1. nickel–ruthenium neutral-atom pair in isolation, energetically lowest electronic state obtained: scalar-relativistic r2SCAN E(next) − E(lowest) for the electron configurations found at R = 0.3 Å 0.64 eV, E(next) − E(lowest) for the electron configurations found at R = 0.35 Å 0.53 eV, E(next) − E(lowest) for the electron configurations found at R = 0.4 Å 0.32 eV, E(next) − E(lowest) for the electron configurations found at R = 0.45 Å 0.24 eV, E(next) − E(lowest) for the electron configurations found at R = 0.5 Å 0.63 eV, E(next) − E(lowest) for the electron configurations found at R = 0.9 Å 0.95 eV
2. CH₃CHCH₂* → CH₃CHCH* + H* on W(110): RPBE//rev-vdW-DF2 (remark: not checked against measurements) reaction energy for separately adsorbed reactants and products -0.65 eV
3. hexagonal Ti (space group P6₃/mmc), Cu in solid solution: RPBE on r2SCAN geometries (remark: the same calculation in r2SCAN missed its lab check on differences between solutes) activation energy for vacancy-mediated diffusion at equilibrium, referenced to the most stable site 2.78 eV
4. single O₂ molecule in an interstitial position in amorphous 1:3 In-Zn oxide, mean over positions adjacent to cavities, electron chemical potential at the CBM, measured from O₂ gas: r2SCAN meta-GGA (remark: a learned potential made the glass; not checked against measurements, and a related check on crystals missed; without dispersion) formation energy in charge state 0 1.11 eV, formation energy in charge state -1 0.62 eV, formation energy in charge state -2 0.54 eV